amorphous InGaZnO4, O atom (bonded to 2 In and 1 Zn at 1.85 to 2.09 Å), defect-free, quenched sample 7 by LAK on r2SCAN geometries (remark: such values missed their lab check; a learned potential made the glass) → nuclear quadrupole coupling constant C_Q of ¹⁷O 3.33 MHz